Computed values

[r2SCAN] monoclinic RbSc5Te4Se4 [Cm], +2.4% (001) biaxial strain: strain energy = 7.447 meV per atom, mean in-plane stress (negative in compression) = 1.717 GPa
[optB88-vdW] cubic Cu6SiO8 [Fm-3m], under 6 GPa: cell volume per atom = 11.9 Å3/atom